compound & symmetry & functional & result \\
\hline
C14H8N2S2 & #14 & r2SCAN+SOC & magnitude of the valence-band spin splitting 0.00 meV; valence-band spin-splitting strength αv 0.00 eV Å; conduction-band spin splitting Δc 0.00 meV; spin-splitting parameter α of the conduction band 0.00 eV Å \\
AgUNbO6 & #163 & r2SCAN+SOC & magnitude of the valence-band spin splitting 0.00 meV; valence-band spin-splitting strength αv 0.00 eV Å; conduction-band spin splitting Δc 0.00 meV; spin-splitting parameter α of the conduction band 0.00 eV Å \\
RbK2Au3P2 & #166 & r2SCAN+SOC & magnitude of the valence-band spin splitting 0.00 meV; valence-band spin-splitting strength αv 0.00 eV Å; conduction-band spin splitting Δc 0.00 meV; spin-splitting parameter α of the conduction band 0.00 eV Å \\
C13H6S12 & #2 & r2SCAN+SOC & magnitude of the valence-band spin splitting 0.00 meV; valence-band spin-splitting strength αv 0.00 eV Å; conduction-band spin splitting Δc 0.00 meV; spin-splitting parameter α of the conduction band 0.00 eV Å \\
Rb2AsI5 & #107 & r2SCAN+SOC & magnitude of the valence-band spin splitting 190 meV; valence-band spin-splitting strength αv 1.1 eV Å; conduction-band spin splitting Δc 0.00 meV; spin-splitting parameter α of the conduction band 0.08 eV Å \\
Rb3Sc3ZrSe8 & #166 & r2SCAN+SOC & magnitude of the valence-band spin splitting 0.00 meV; valence-band spin-splitting strength αv 0.00 eV Å; conduction-band spin splitting Δc 0.00 meV; spin-splitting parameter α of the conduction band 0.00 eV Å \\
SrMgSnSe4 & #43 & r2SCAN+SOC & magnitude of the valence-band spin splitting 0.00 meV; valence-band spin-splitting strength αv 0.07 eV Å; conduction-band spin splitting Δc 0.00 meV \\
Hg3AsSe4Br & #186 & r2SCAN+SOC & magnitude of the valence-band spin splitting 67 meV; conduction-band spin splitting Δc 0.00 meV \\
NaYW2O8 & #82 & r2SCAN+SOC & magnitude of the valence-band spin splitting 0.00 meV; conduction-band spin splitting Δc 0.00 meV \\
Rb2NaLaCl6 & #14 & r2SCAN+SOC & magnitude of the valence-band spin splitting 0.00 meV; valence-band spin-splitting strength αv 0.00 eV Å; conduction-band spin splitting Δc 0.00 meV; spin-splitting parameter α of the conduction band 0.00 eV Å \\
Cs2KNp3O12 & #166 & r2SCAN+SOC & magnitude of the valence-band spin splitting 0.00 meV; valence-band spin-splitting strength αv 0.00 eV Å; conduction-band spin splitting Δc 0.00 meV; spin-splitting parameter α of the conduction band 0.00 eV Å \\
C4H11NO6P2 & #2 & r2SCAN+SOC & magnitude of the valence-band spin splitting 0.00 meV; valence-band spin-splitting strength αv 0.00 eV Å; conduction-band spin splitting Δc 0.00 meV; spin-splitting parameter α of the conduction band 0.00 eV Å \\
ordered Mg0.5Hg0.5Se & #8 & r2SCAN+SOC & magnitude of the valence-band spin splitting 37 meV; conduction-band spin splitting Δc 0.00 meV; spin-splitting parameter α of the conduction band 0.33 eV Å \\
CsAgBeCl4 & #11 & r2SCAN+SOC & magnitude of the valence-band spin splitting 0.00 meV; valence-band spin-splitting strength αv 0.00 eV Å; conduction-band spin splitting Δc 0.00 meV; spin-splitting parameter α of the conduction band 0.00 eV Å \\
Ag4(SO4)Te & #198 & r2SCAN+SOC & magnitude of the valence-band spin splitting 60 meV; conduction-band spin splitting Δc 0.00 meV \\
In7Se10 & R32 & r2SCAN+SOC & magnitude of the valence-band spin splitting 0.00 meV; valence-band spin-splitting strength αv 0.05 eV Å; conduction-band spin splitting Δc 0.00 meV; spin-splitting parameter α of the conduction band 0.12 eV Å \\
C17H12O4 & #2 & r2SCAN+SOC & magnitude of the valence-band spin splitting 0.00 meV; valence-band spin-splitting strength αv 0.00 eV Å; conduction-band spin splitting Δc 0.00 meV; spin-splitting parameter α of the conduction band 0.00 eV Å \\
HgS2O6F2 & #147 & r2SCAN+SOC & magnitude of the valence-band spin splitting 0.00 meV; valence-band spin-splitting strength αv 0.00 eV Å; conduction-band spin splitting Δc 0.00 meV; spin-splitting parameter α of the conduction band 0.00 eV Å \\
KAgLa2Br8 & #10 & r2SCAN+SOC & magnitude of the valence-band spin splitting 0.00 meV; valence-band spin-splitting strength αv 0.00 eV Å; conduction-band spin splitting Δc 0.00 meV; spin-splitting parameter α of the conduction band 0.00 eV Å \\
Ra3SrCa2Mo2O12 & P-4m2 & r2SCAN+SOC & magnitude of the valence-band spin splitting 0.00 meV; conduction-band spin splitting Δc 0.00 meV \\
RbHI & #12 & r2SCAN+SOC & magnitude of the valence-band spin splitting 0.00 meV; valence-band spin-splitting strength αv 0.00 eV Å; conduction-band spin splitting Δc 0.00 meV; spin-splitting parameter α of the conduction band 0.00 eV Å \\
Y(SeO3)Br & #62 & r2SCAN+SOC & magnitude of the valence-band spin splitting 0.00 meV; valence-band spin-splitting strength αv 0.00 eV Å; conduction-band spin splitting Δc 0.00 meV; spin-splitting parameter α of the conduction band 0.00 eV Å \\
Cs2SnSeS2 & C2/m & r2SCAN+SOC & magnitude of the valence-band spin splitting 0.00 meV; valence-band spin-splitting strength αv 0.00 eV Å; conduction-band spin splitting Δc 0.00 meV; spin-splitting parameter α of the conduction band 0.00 eV Å \\
Pa2TeCl8 & C2/m & r2SCAN+SOC & magnitude of the valence-band spin splitting 0.00 meV; valence-band spin-splitting strength αv 0.00 eV Å; conduction-band spin splitting Δc 0.00 meV; spin-splitting parameter α of the conduction band 0.00 eV Å \\